Calculated properties

- β-carborundum, Fe-on-Si substitution, q = +2, spin state 2S = 2: GGA-PBEsol (remark: from a small supercell, whose images affect the defect strongly; one k-point may split these falsely by several percent) Fe self-force constant along the softest principal axis 23.1 eV/Å², intermediate principal value of the onsite force-constant tensor Φii of the iron atom 23.1 eV/Å², on-site IFC of Fe (stiffest axis) 23.4 eV/Å²